First-principles data

Calculations on the etch step (*O)3Si(OH) + H2O(g) → (*O)2Si(OH)2 + *OH (H2O breaking the Si-O back bond) on amorphous SiO₂ slab with an areal density of 4.1 OH per nm² (starting geometry around one Si atom: Si-O bonds of 1.59, 1.61, 1.64 and 1.65 Å, in a cell of 1.45 nm²) with RPBE//r2SCAN+rVV10 (remark: r2SCAN+rVV10 missed its lab check on barriers; a higher saddle may lie on the way; one patch of a glass that a learned potential made; one site of one small amorphous model; the surface is metastable, as it has a lower form) yield a forward activation barrier starting from the adsorbed reactant of 1.79 eV, an ETS − E_separated reactants of 1.34 eV and an Ea,rev of 2.23 eV. With HSE06-D3(BJ)//r2SCAN+rVV10 with a CCSD(T) cluster correction, we obtain for the etch step (*Si)2(*SiCl)Si• + NF3(g) → (*Si)2(*SiCl)SiF + NF2(g) (the dangling bond taking F from NF3) on (100) silicon with a 2×1 dimer reconstruction and every dimer atom singly Cl-terminated (simulation box with 1.18 nm² in-plane area) (remark: this method missed its lab check on barriers; semilocal DFT tends to lower or remove radicals' barriers) an E(TS) − E(adsorbed reactants) of 0.38 eV, an energy of the transition state with respect to the infinitely separated reactants of 0.25 eV, a reverse activation energy relative to the adsorbed products of 3.63 eV and an overall activation energy (maximum energy rise from any state to any later state, desorption included) of 0.38 eV. With rev-vdW-DF2//r2SCAN+rVV10, we obtain for the reaction SiHCl3(g) → SiCl3* + H* (dissociative adsorption; SiCl3 goes to the Ge atom and H to the Si atom) at the two atoms of one dimer (bare Si and bare Ge) on bare silicon (001) wafer surface, 2×1 reconstructed (slab model with a 2.36 nm² lateral cell) (remark: r2SCAN+rVV10 missed its lab check on barriers) a surface reaction barrier from the adsorbed reactant, E_act of 0.44 eV, an ETS − E(separated reactants) of 0.04 eV, a reverse reaction barrier of 1.96 eV and an energetic span of the reaction path (largest rise from any state to a later one) of 0.44 eV. Calculations on the etch step (*N)2(*NH)SiF + HF(g) + NH3(g) → (*N)2SiF2···*NH2 + NH3(g) (HF adding across the Si-N back bond (to *NH), with NH3 as the proton's relay) on (0001)-oriented β-Si₃N₄ capped with F and NH at respective areal densities of 6.0 and 6.0 per nm² (simulation box with 1.50 nm² in-plane area) with r2SCAN+rVV10 (remark: this method missed its lab check on barriers) yield an E(TS) − E(adsorbed reactants) of 1.16 eV, an energy of the transition state with respect to the infinitely separated reactants of -0.13 eV, a reverse activation energy relative to the adsorbed products of 0.24 eV and an overall activation energy (maximum energy rise from any state to any later state, desorption included) of 1.43 eV.